HSE06 run on ordered CuSr0.5Ca0.5MgSiN3 in C2, #5 finished: average of the 3 shortest interatomic distances from the Cu site = 2.147 angstrom